Calculated properties

- PH3(ads) on bare α-phase Al2O3(0001), molecular adsorption, coverage 0.73 nm⁻²: r2SCAN+rVV10 Bader net charge on the adsorbed molecule or its fragments 0.04 e, VL shift upon adsorption -0.75 eV
- CF3COOH on Ru(0001)-(1×1)-H with H in fcc hollow sites, molecular adsorption, coverage 0.99 nm⁻²: r2SCAN+rVV10 (remark: at best metastable, as a reacted form is lower in r2SCAN+rVV10) Bader net charge on the adsorbed molecule or its fragments -0.04 e, work function change upon adsorption 0.08 eV
- W(NtBu)2(NMe2)2 adsorbed on α-cristobalite SiO2(101) with 4.9 Si-CH3 per nm², coverage 0.61 per nm², intact: r2SCAN+rVV10 Bader net charge on the adsorbed molecule or its fragments 0.01 e, VL shift upon adsorption -0.02 eV
- Mo(cyclo[C(CH2)CHCHCHCHCH]) adsorbed on Mo(110): rev-vdW-DF2 net adsorbate charge (Bader partitioning of the electron density) -1.41 e, ΔΦ_ads at an area of 1.12 nm² per adsorbate -0.94 eV, highest unscaled harmonic adsorbate frequency ω_max 3066 cm^-1
- flake-C10 adsorbed on Rh(211), flake-C10: two fused rings of six bare carbon atoms: rev-vdW-DF2 net adsorbate charge (Bader partitioning of the electron density) -1.30 e, ΔΦ_ads at an area of 1.78 nm² per adsorbate 0.10 eV, highest unscaled harmonic adsorbate frequency ω_max 1330 cm^-1